Experimentally, RuO2 (P42/mnm) has a work function of 5 eV. According to AM05, the (100) surface of RuO2 (P42/mnm) (4.5 Å film) has a work function of 5.31 eV.

At the PBE level, an Ag(Mg) center (4-fold site) in inverse spinel Mg2TiO4 (Imma) (1-in-8 replacement) shows a lattice constant a of 6.032 Å, a lattice constant b of 6.025 Å, a lattice constant c of 8.694 Å, a mean distance from the doped site to its 4 nearest neighbours of 2.157 Å and a change in volume per atom of 2.710 %.

At the r2SCAN level, orthorhombic NiPdGe2 (nickel palladium germanide) (Pmn2_1) shows a formation energy of -0.31 eV/atom.

At the PBE+D3 level, BaSrH3NO6 (P-6) (remark: doubtful: the cell and its end members may not have kept one structure) shows an energy of mixing from Ba2H3NO6 and Sr2H3NO6 in the P-62m structure of 3.275 meV/atom.

At the LDA level, the (100) surface of Cu3Sn (Pmmn) (8.7 Å film) shows a work function of 4.74 eV.

At the rev-vdW-DF2 level, a Pb(Sb) center (site 2 of 2) in hexagonal GeSb4Te7 (P-3m1) (1-in-12 replacement) shows a calculated gap between filled and empty levels of 0.000 eV.

At the LDA level, the (101) facet of C16 Zr2Fe (thickness t = 8.3 Å) shows a density of states within about 0.2 eV of the Fermi level of 1.276 states/eV per atom.

At the SevenNet-0 (machine-learned potential) level, monoclinic ordered Ta0.5Nb0.5C (C2/m) shows a volume of 11.3 Å³/atom.

At the PBEsol level, monoclinic B3AlP2As2 (Cm) shows a volume of 14.6 Å³/atom.

According to r2SCAN, In2Ga2AsSb3 (P1) has a lattice constant a of 4.404 Å, a lattice constant b of 7.633 Å and a lattice constant c of 7.640 Å.

According to PBEsol, a Ga(Al) center (site 5 of 6) in orthorhombic Ti-Nb-Mo-Al compound Ti2NbMoAl12 (Pmmm) (1-in-24 replacement) has a lattice constant a of 3.801 Å, a lattice constant b of 7.595 Å, a lattice constant c of 8.523 Å, a mean distance from the doped site to its 12 nearest neighbours of 2.798 Å and a change in volume per atom of -0.026 %.

At the PBEsol level, a (111) film of Fe (about 7 Å thick) shows a calculated band gap of 0.00 eV.